Simulation summary

## CsRbGaInO4 [P2/m]
DFT (r2SCAN) results
wavenumber of the lowest-lying optical phonon at the Brillouin zone centre (negative if imaginary): 11.22 cm-1
mean electronic dielectric constant ε∞: 4.003
long-wavelength refractive index n∞ averaged over polarisation directions: 2.001

## Ag2ZnSnTe4 [I-4], +2.25% biaxial strain in the (001) plane, other dimensions held
DFT (PBEsol) results
wavenumber of the lowest-lying optical phonon at the Brillouin zone centre (negative if imaginary): 34.49 cm-1

## Au3Ga2 [P-3m1, No. 164]
hybrid DFT (HSE06) results
wavenumber of the lowest-lying optical phonon at the Brillouin zone centre (negative if imaginary): 47.16 cm-1

## K2OSe5Sn2 [P1, No. 1]
DFT (PBEsol) results
remark: doubtful: it relaxed to a cell whose proportions differ from the given one's by over 8%
wavenumber of the lowest-lying optical phonon at the Brillouin zone centre (negative if imaginary): 43.59 cm-1
mean electronic dielectric constant ε∞: 6.169
long-wavelength refractive index n∞ averaged over polarisation directions: 2.484